Simulation summary

transition-state theory on rev-vdW-DF2//r²SCAN+rVV10 (no better than guessing on published processes) predicts that the initial uptake of MoOCl4 after the inhibitor (dimethylamino)trimethylsilane (100 Pa; a full layer wherever it stays) on clean Mo(110) vs. amorphous SiO2 with 4.1 OH/nm² (precursor gas at 10 Pa) (remark: this method missed its lab check on sticking probabilities; first steps on ideal surfaces, not a film's selectivity; one patch of a glass that a learned potential made; the slab has a lower form; this approach missed its lab check on selectivity; uptake on Mo(110) may be too high) has a decadic logarithm of the uptake rate ratio r(Mo(110))/r(SiO2) at 250 °C of 20.2.